{"compound": "F₄Li₂Zn", "space_group": "#91", "method": "PBE0", "theoretical direct band gap [eV]": 8.45, "ρ [g/cm3]": 3.53, "E_hull (compound itself excluded from the hull) [meV per atom]": -1}
{"compound": "Br₃CsMg", "space_group": "#194", "method": "DFT-HSE06", "theoretical direct band gap [eV]": 5.47}
{"compound": "AlSbTeZn", "space_group": "#160", "method": "HSE06+D3", "theoretical direct band gap [eV]": 2.16, "theoretical electronic band gap E_g with SOC included [eV]": 1.91, "ρ [g/cm3]": 5.10, "E_hull (compound itself excluded from the hull) [meV per atom]": 11}
{"compound": "patronite VS4", "space_group": "C2/c", "method": "DFT-HSE06", "theoretical direct band gap [eV]": 2.63, "measured": "band gap 1.0 eV (approximate)"}
{"compound": "Bi₂Se₄Sn", "space_group": "#166", "method": "HSE06+D3", "theoretical direct band gap [eV]": 0.52, "theoretical electronic band gap E_g with SOC included [eV]": 0.07, "ρ [g/cm3]": 7.49, "E_hull (compound itself excluded from the hull) [meV per atom]": 10}
{"compound": "Ho2Ge2O7", "space_group": "P41212", "method": "DFT-HSE06", "remark": "4f levels left out", "theoretical direct band gap [eV]": 5.77, "theoretical electronic band gap E_g with SOC included [eV]": 5.77}
{"compound": "In₆O₁₂W", "space_group": "#148", "method": "DFT-HSE06", "theoretical direct band gap [eV]": 3.72}
{"compound": "Hg₂Te₃Zn", "space_group": "#9", "method": "r²SCANh", "theoretical direct band gap [eV]": 0.66, "ρ [g/cm3]": 7.19, "E_hull (compound itself excluded from the hull) [meV per atom]": 5}